First-principles data

With r2SCAN, we obtain for La4Ga2P (space group C2/m) a La 5d PDOS per atom integrated over occupied states of 2.0, a normalized first moment of the occupied La 5d projected density of states about EF of -1.57 eV, a La 4f PDOS per atom integrated over occupied states of 0.1, a normalized first moment of the occupied La 4f projected density of states about EF of -1.26 eV, a Ga 4s PDOS per atom integrated over occupied states of 1.2 and a normalized first moment of the occupied Ga 4s projected density of states about EF of -5.70 eV. Calculations on monoclinic Ca4CdO5 (space group C2/m) with r2SCAN yield a Cd 4d PDOS per atom integrated over occupied states of 10, a centroid of the occupied Cd 4d PDOS (E_VBM = 0) of -6.38 eV, an O 2p PDOS per atom integrated over occupied states of 5.4 and a centroid of the occupied O 2p PDOS (E_VBM = 0) of -1.16 eV. With r2SCAN, we obtain for La2Ni15Ag2 (space group R-3m) a La 5d PDOS per atom integrated over occupied states of 2.5, a normalized first moment of the occupied La 5d projected density of states about EF of -2.88 eV, a La 4f PDOS per atom integrated over occupied states of 0.2, a normalized first moment of the occupied La 4f projected density of states about EF of -1.86 eV, a Ni 3d PDOS per atom integrated over occupied states of 8.8 and a normalized first moment of the occupied Ni 3d projected density of states about EF of -1.89 eV. With r2SCAN+rVV10, we obtain for monoclinic Cd2CuInSe4 (space group Cm) an In 5p PDOS per atom integrated over occupied states of 1.6, a Se 4p PDOS per atom integrated over occupied states of 4.9 and a normalized first moment of the occupied Se 4p projected density of states about EF of -3.29 eV. Calculations on hexagonal Al3MgY2 (space group P63/mmc) with r2SCAN yield an Y 4d PDOS per atom integrated over occupied states of 2.2, a normalized first moment of the occupied Y 4d projected density of states about EF of -1.71 eV, an Al 3p PDOS per atom integrated over occupied states of 2.5 and a normalized first moment of the occupied Al 3p projected density of states about EF of -2.71 eV. With r2SCAN, we obtain for trigonal Ir2O6Rh (space group P321) a Rh 4d PDOS per atom integrated over occupied states of 7.1, a normalized first moment of the occupied Rh 4d projected density of states about EF of -3.22 eV, an Ir 5d PDOS per atom integrated over occupied states of 6.7, a normalized first moment of the occupied Ir 5d projected density of states about EF of -3.78 eV, an O 2p PDOS per atom integrated over occupied states of 4.8 and a normalized first moment of the occupied O 2p projected density of states about EF of -5.10 eV. Calculations on cubic Au2MgSc (space group Fm-3m) with r2SCAN yield a Sc 3d PDOS per atom integrated over occupied states of 2.0, a normalized first moment of the occupied Sc 3d projected density of states about EF of -2.43 eV, an Au 5d PDOS per atom integrated over occupied states of 9.7 and a normalized first moment of the occupied Au 5d projected density of states about EF of -5.09 eV. Calculations on BaAu2ZnGa (space group I-4m2) with r2SCAN yield a Ga 4s PDOS per atom integrated over occupied states of 1.6, a normalized first moment of the occupied Ga 4s projected density of states about EF of -6.11 eV, a Ga 4p PDOS per atom integrated over occupied states of 2.7 and a normalized first moment of the occupied Ga 4p projected density of states about EF of -2.94 eV. With r2SCAN, we obtain for cubic MgNiPdZn (space group F-43m) a Ni 3d PDOS per atom integrated over occupied states of 9.1, a normalized first moment of the occupied Ni 3d projected density of states about EF of -1.63 eV, a Pd 4d PDOS per atom integrated over occupied states of 9.6, a normalized first moment of the occupied Pd 4d projected density of states about EF of -3.62 eV, a Zn 3d PDOS per atom integrated over occupied states of 10 and a normalized first moment of the occupied Zn 3d projected density of states about EF of -7.35 eV. With r2SCAN, we obtain for La2RhIn6Sn2 (space group P4/mmm) a La 5d PDOS per atom integrated over occupied states of 2.5, a normalized first moment of the occupied La 5d projected density of states about EF of -2.52 eV, a La 4f PDOS per atom integrated over occupied states of 0.2, a normalized first moment of the occupied La 4f projected density of states about EF of -1.14 eV, a Rh 4d PDOS per atom integrated over occupied states of 8.4 and a normalized first moment of the occupied Rh 4d projected density of states about EF of -2.46 eV. With r2SCAN, we obtain for monoclinic HgMoO4 (space group C2/c) a Hg 5d PDOS per atom integrated over occupied states of 9.7, a centroid of the occupied Hg 5d PDOS (E_VBM = 0) of -4.89 eV, a Mo 4d PDOS per atom integrated over occupied states of 3.4, a centroid of the occupied Mo 4d PDOS (E_VBM = 0) of -4.03 eV, an O 2p PDOS per atom integrated over occupied states of 4.8 and a centroid of the occupied O 2p PDOS (E_VBM = 0) of -2.56 eV. With r2SCAN, we obtain for triclinic Bi6CaO20P4 (space group P-1) an O 2p PDOS per atom integrated over occupied states of 5.0 and a centroid of the occupied O 2p PDOS (E_VBM = 0) of -2.68 eV. With r2SCAN+rVV10, we obtain for monoclinic C2H14N2Nd2O16S4 (space group P21/c) a N 2p PDOS per atom integrated over occupied states of 3.9, a centroid of the occupied N 2p PDOS (E_VBM = 0) of -7.46 eV, a H 1s PDOS per atom integrated over occupied states of 0.5, a centroid of the occupied H 1s PDOS (E_VBM = 0) of -6.68 eV, a Nd 5d PDOS per atom integrated over occupied states of 1.2 and a centroid of the occupied Nd 5d PDOS (E_VBM = 0) of -4.17 eV. With r2SCAN, we obtain for monoclinic BaO4Rb2Th (space group P2/m) a Rb 4p PDOS per atom integrated over occupied states of 5.9, a centroid of the occupied Rb 4p PDOS (E_VBM = 0) of -10.57 eV, a Ba 5p PDOS per atom integrated over occupied states of 5.9, a centroid of the occupied Ba 5p PDOS (E_VBM = 0) of -10.67 eV, a Th 6d PDOS per atom integrated over occupied states of 1.5 and a centroid of the occupied Th 6d PDOS (E_VBM = 0) of -1.96 eV. With r2SCAN+rVV10, we obtain for Fr2NaEuI6 (space group Fm-3m) a Eu 5d PDOS per atom integrated over occupied states of 1.8, a Eu 4f PDOS per atom integrated over occupied states of 6.5, a normalized first moment of the occupied Eu 4f projected density of states about EF of -0.93 eV, an I 5p PDOS per atom integrated over occupied states of 5.5 and a normalized first moment of the occupied I 5p projected density of states about EF of -1.11 eV. Calculations on MgTi2Mo (space group P4/mmm) with r2SCAN yield a Ti 3d PDOS per atom integrated over occupied states of 2.9, a normalized first moment of the occupied Ti 3d projected density of states about EF of -1.42 eV, a Mo 4d PDOS per atom integrated over occupied states of 5.6 and a normalized first moment of the occupied Mo 4d projected density of states about EF of -1.88 eV.